Computed values

At the transition-state theory on rev-vdW-DF2//r²SCAN+rVV10 level, the reaction SiCl3* + H* → SiCl2* + HCl(g) (elimination from an adsorbed fragment; the group's Cl leaves with the other site's H, and its Si atom bonds to that site) at two bonded surface atoms (Si-SiCl3 and Si-H) on silicon (110) passivated with hydrogen except at the sites involved (1.25 nm² cell) (remark: not checked against measurements) shows a log_10 of the elementary rate constant k in s⁻¹ for passage over the barrier at T = 400 °C of -7.0, a log_10 of the elementary rate constant k in s⁻¹ for passage over the barrier at T = 600 °C of -2.2, a log_10 of the elementary rate constant k in s⁻¹ for passage over the barrier at T = 800 °C of 0.7 and a log_10 of the elementary rate constant k in s⁻¹ for passage over the barrier at T = 1000 °C of 2.8.
At the transition-state theory on ωB97M-V//r²SCAN+rVV10 with a CCSD(T) cluster correction level, the reaction H* + H* → H2(g) (recombinative desorption; both atoms leave one Ge atom) with both atoms from the first of two neighbouring top atoms that aren't dimerised (GeH-H and GeH-H) on hydrogen-covered germanium (001)-2×1 surface with its in-plane lattice parameter changed by +1.5% (2.64 nm² cell) (remark: r2SCAN+rVV10 missed its lab check on barriers) shows a log10 of the rate coefficient for crossing the barrier, in s⁻¹, at 300 °C of -1.8, a log10 of the rate coefficient for crossing the barrier, in s⁻¹, at 400 °C of 0.5 and a log10 of the rate coefficient for crossing the barrier, in s⁻¹, at 500 °C of 2.2.
At the transition-state theory on HSE06-D3(BJ)//r²SCAN+rVV10 level, the reaction SiH2(g) + CH3* → CH2(SiH3)* (insertion in a surface bond) at a surface C atom at a step's edge on otherwise H-terminated 4H-SiC(0001) with bilayer steps (a neighbouring C bears H, 2.62 nm² cell) (remark: not checked against measurements) shows a log10(k/s⁻¹) from the adsorbed state at 1100 °C of 7.9, a log10(k/s⁻¹) from the adsorbed state at 1350 °C of 8.6 and a log10(k/s⁻¹) from the adsorbed state at 1600 °C of 9.1.
According to transition-state theory on rev-vdW-DF2//r²SCAN+rVV10, the reaction GeH4(g) → GeH3* + H* (dissociative adsorption; GeH3 goes to the Ge atom and H to the Si atom) at neighbouring atoms of two dimers in one row (bare Si and bare Ge) on clean Si(001)-2×1 (2.36 nm² cell) (remark: r2SCAN+rVV10 missed its lab check on barriers; a state with two lone dangling bonds may have a lower, spin-polarized form) has a log10(k/s⁻¹) from the adsorbed state at 800 °C of 10.2 and a log10(k/s⁻¹) from the adsorbed state at 1000 °C of 10.6.
According to transition-state theory on r²SCAN+rVV10, the reaction La-O-H* + Hf(NMe2)4 → La-O-Hf(NMe2)3* + HNMe2 (next cycle's ligand exchange; following O-H* + LaCp3 → O-La(C5H5)2* + CpH and then O-La(C5H5)2* + H2O → O-La(C5H5)(OH)* + CpH and then O-La(C5H5)(OH)* + H2O → O-La(OH)2* + CpH; the grafted La is bonded to two O and two OH of the surface) on low-cristobalite SiO2(101) with 4.9 single silanol groups per square nanometre (1.63 nm² cell) (remark: this method missed its lab check on barriers; a barrierless path may exist; a lower path may exist; other bonds change too) has a log10(k/s⁻¹) from the adsorbed state at 100 °C of 2.7, a log10(k/s⁻¹) from the adsorbed state at 200 °C of 4.8, a log10(k/s⁻¹) from the adsorbed state at 300 °C of 6.2 and a log10(k/s⁻¹) from the adsorbed state at 400 °C of 7.1.
At the transition-state theory on r²SCAN+rVV10 level, the etch step *CoBr + *Br → CoBr2(g) (the Co is an adatom, and takes Br from the terrace) on Co(0001) with 1.2×10¹⁴ Br/cm² on its terrace (0.84 nm² cell) (remark: not checked against measurements; a higher saddle may lie on the way; the products lie above the transition state; the saddle may be that of another motion) shows a log10 of the rate coefficient for barrier crossing in s⁻¹ at 25 °C of 10.0, a log10 of the rate coefficient for barrier crossing in s⁻¹ at 250 °C of 11.3 and a log10 of the rate coefficient for barrier crossing in s⁻¹ at 600 °C of 11.9.
According to transition-state theory on rev-vdW-DF2//r²SCAN+rVV10, the ligand transfer F* + AlCl(CH3)2 → Cl* + AlF(CH3)2, which hands Cl to the added Hf atom (originally bonded to 6 F) on HfF4(100) carrying one additional HfF4 formula unit (1.52 nm² cell) (remark: r2SCAN+rVV10 missed its lab check on barriers; a barrierless path may exist; a higher saddle may lie on the way; a lower path may exist; the products lie above the transition state) has a log10(k/s⁻¹) from the adsorbed state at 150 °C of 8.5, a log10(k/s⁻¹) from the adsorbed state at 250 °C of 9.2 and a log10(k/s⁻¹) from the adsorbed state at 350 °C of 9.8.
According to transition-state theory on HSE06-D3(BJ)//r²SCAN+rVV10, the reaction N-H* + Hf(NMe2)4 → N-Hf(NMe2)3* + HNMe2 (first ligand exchange) on β-Si3N4(10-10) with 4.5 NH2 and 4.5 NH per nm² (1.32 nm² cell) (remark: r2SCAN+rVV10 missed its lab check on barriers) has a log10(k/s⁻¹) from the adsorbed state at 100 °C of 10.6, a log10(k/s⁻¹) from the adsorbed state at 200 °C of 11.0, a log10(k/s⁻¹) from the adsorbed state at 300 °C of 11.3 and a log10(k/s⁻¹) from the adsorbed state at 400 °C of 11.5.
According to transition-state theory on r²SCAN+rVV10, the etch step *WOF2 + *F → WOF3(g) (the W is an adatom, and takes F from the terrace) on W(110) with 8.0×10¹⁴ F/cm² on its terrace (1.13 nm² cell) (remark: not checked against measurements; a higher saddle may lie on the way; the products lie above the transition state; the saddle may be that of another motion) has a log10 of the rate coefficient for barrier crossing in s⁻¹ at 25 °C of 1.5, a log10 of the rate coefficient for barrier crossing in s⁻¹ at 250 °C of 6.7 and a log10 of the rate coefficient for barrier crossing in s⁻¹ at 600 °C of 9.5.
According to transition-state theory on HSE06-D3(BJ)//r²SCAN+rVV10, the reaction O-H* + InMe3 → O-InMe2* + CH4 (first ligand exchange) on hydroxylated monoclinic HfO2(001), with 7.6 bridging OH per nm² (1.06 nm² cell) (remark: r2SCAN+rVV10 missed its lab check on barriers) has a log10(k/s⁻¹) from the adsorbed state at 100 °C of 6.5, a log10(k/s⁻¹) from the adsorbed state at 200 °C of 7.9, a log10(k/s⁻¹) from the adsorbed state at 300 °C of 8.8 and a log10(k/s⁻¹) from the adsorbed state at 400 °C of 9.4.
At the transition-state theory on HSE06-D3(BJ)//r²SCAN+rVV10 level, the reaction O-H* + SnMe(NMe2)3 → O-SnMe(NMe2)2* + HNMe2 (first ligand exchange) on hydroxylated wurtzite ZnO(0001), OH_br density = 5.6 nm⁻² (br = bridging) (1.08 nm² cell) (remark: r2SCAN+rVV10 missed its lab check on barriers; the polar slab has an unscreened field) shows a log10(k/s⁻¹) from the adsorbed state at 100 °C of 9.5, a log10(k/s⁻¹) from the adsorbed state at 200 °C of 10.2, a log10(k/s⁻¹) from the adsorbed state at 300 °C of 10.6 and a log10(k/s⁻¹) from the adsorbed state at 400 °C of 10.9.
According to transition-state theory on rev-vdW-DF2//r²SCAN+rVV10, the reaction Al (second layer) + Si (top layer) → Al (top layer) + Si (second layer) (direct exchange between the top two layers; the two bonded atoms swap places directly, with no adatom or vacancy to help) on clean Si(001)-(2×1) surface, εxx = εyy = +1.5% (2.44 nm² cell) (remark: not checked against measurements; a bare dimer is flat rather than buckled in some state; on this stretched face a flat dimer may be lower) has a log10 of the rate coefficient for crossing the barrier, in s⁻¹, at 400 °C of 3.1, a log10 of the rate coefficient for crossing the barrier, in s⁻¹, at 600 °C of 5.6, a log10 of the rate coefficient for crossing the barrier, in s⁻¹, at 800 °C of 7.1 and a log10 of the rate coefficient for crossing the barrier, in s⁻¹, at 1000 °C of 8.2.
At the transition-state theory on r²SCAN+rVV10 level, the ligand transfer F* + Al(CH3)3 → CH3* + AlF(CH3)2, which hands CH3 to a top Al atom (originally bonded to 2 O and 2 F) on fluorinated alpha-Al2O3(0001), 10.2 F/nm² (1.37 nm² cell) (remark: this method missed its lab check on barriers; a higher saddle may lie on the way; the products lie above the transition state; the saddle may be that of another motion; the starting site has a lower form) shows a log10(k/s⁻¹) from the adsorbed state at 150 °C of 10.5, a log10(k/s⁻¹) from the adsorbed state at 250 °C of 11.0 and a log10(k/s⁻¹) from the adsorbed state at 350 °C of 11.3.
According to transition-state theory on rev-vdW-DF2//r²SCAN+rVV10, the reaction SiH2Cl2(g) → SiH2Cl* + Cl* (dissociative adsorption; SiH2Cl goes to the Ge atom and Cl to the Si atom) at the two atoms of one dimer (bare Si and bare Ge) on otherwise H-covered Si0.75Ge0.25(001)-2×1, strained to the lattice of Si (−1.0%) (2.36 nm² cell) (remark: r2SCAN+rVV10 missed its lab check on barriers; a barrierless path may exist; one random arrangement of the alloy) has a log10(k/s⁻¹) from the adsorbed state at 800 °C of 10.8 and a log10(k/s⁻¹) from the adsorbed state at 1000 °C of 10.9.
According to transition-state theory on HSE06-D3(BJ)//r²SCAN+rVV10, the reaction Si2H6(g) + H* → SiH3* + SiH4(g) (exchange with a surface group; the molecule's Si atom gives one of its own H atoms to the leaving group, and takes the surface's) at a surface Si atom on H/Si(001)-(2×1) with one subsurface P atom under the active site (2.36 nm² cell) (remark: not checked against measurements; its electronic state is in doubt) has a log10(k/s⁻¹) from the adsorbed state at 800 °C of 4.0 and a log10(k/s⁻¹) from the adsorbed state at 1000 °C of 5.4.
At the transition-state theory on HSE06-D3(BJ)//r²SCAN+rVV10 level, the reaction Te (adatom) + Ge (top layer) → Te (top layer) + Ge (adatom) (an adatom's exchange into the top layer) on clean Si(001)-(2×1) surface with Ge as the topmost atomic layer (2.36 nm² cell) (remark: not checked against measurements) shows a log10 of the rate coefficient for crossing the barrier, in s⁻¹, at 400 °C of 5.9, a log10 of the rate coefficient for crossing the barrier, in s⁻¹, at 600 °C of 7.5, a log10 of the rate coefficient for crossing the barrier, in s⁻¹, at 800 °C of 8.5 and a log10 of the rate coefficient for crossing the barrier, in s⁻¹, at 1000 °C of 9.2.
According to transition-state theory on r²SCAN+rVV10, the reaction H* + Cl* → HCl(g) (recombinative desorption) at neighbouring atoms of two dimers in one row (Ge-H and Sn-Cl) on otherwise clean Ge(001)-(2×1) surface (2.56 nm² cell) (remark: this method missed its lab check on barriers; the products lie above the transition state; the saddle may be that of another motion) has a log10 of the rate coefficient for crossing the barrier, in s⁻¹, at 300 °C of 1.8, a log10 of the rate coefficient for crossing the barrier, in s⁻¹, at 400 °C of 3.6 and a log10 of the rate coefficient for crossing the barrier, in s⁻¹, at 500 °C of 5.0.
At the transition-state theory on rev-vdW-DF2//r²SCAN+rVV10 level, the reaction OH* + MeSO3H → O3SMe* + H2O (surface group's replacement) on hydroxylated bixbyite In2O3(111) with 3.4 bridging OH/nm² (1.78 nm² cell) (remark: not checked against measurements; a barrierless path may exist; a higher saddle may lie on the way; a lower path may exist; the product isn't quite the equation's; the products lie above the transition state; the saddle covers only a later part of the step) shows a log10 k (s⁻¹) for barrier crossing from the initial state of the path, 100 °C of 11.5, a log10 k (s⁻¹) for barrier crossing from the initial state of the path, 200 °C of 11.8, a log10 k (s⁻¹) for barrier crossing from the initial state of the path, 300 °C of 12.0 and a log10 k (s⁻¹) for barrier crossing from the initial state of the path, 400 °C of 12.1.
At the transition-state theory on RPBE//r²SCAN+rVV10 level, the reaction GaCH3(g) + H* → GaH(CH3)* (insertion in a surface bond) at a surface In atom on H-covered InN(0001) surface (H on three top atoms in four, 1.30 nm² cell) (remark: not checked against measurements) shows a log10(k/s⁻¹) from the adsorbed state at 400 °C of 6.4, a log10(k/s⁻¹) from the adsorbed state at 550 °C of 7.6 and a log10(k/s⁻¹) from the adsorbed state at 700 °C of 8.4.